DFT results

Cd2Ti2SnO8 in C2/m by LC-ωPBE -> computed band gap 9.76 eV
CoNd₂O₄ in I4/mmm, no. 139 by r²SCAN -> density of states within about 0.2 eV of the Fermi level 1.496 states/eV per atom, spin polarisation near the Fermi level 62.50 %, largest spin moment on one atom 2.671 μB
Ni₅Ti in P6₃/mmc, no. 194 by HSE06 -> computed band gap 0.00 eV
VTi₃B₄ in Cm, no. 8, uniaxial [100] strain of +1.5%, laterally clamped by TM -> density of states within about 0.2 eV of the Fermi level 0.480 states/eV per atom
C16H16N2Se4 in P-1, on the lattice of C16H16N2S4 by HSE06+D3(BJ) -> computed smallest direct gap 2.109 eV
Pt₇Nb in Fm3̄m, no. 225 by LDA (remark: doubtful: it includes the strain energy of another functional's geometry) -> formation energy -0.30 eV per atom
HfPt2Se3Te3 in P3m1 by r2SCAN+rVV10 -> formation energy -0.59 eV per atom
MgCo2 in Fd-3m, spins tetrahedral by PBEsol (remark: doubtful) -> density of states within about 0.2 eV of the Fermi level 1.619 states/eV per atom, energy relative to the parallel start 74.26 meV per Co atom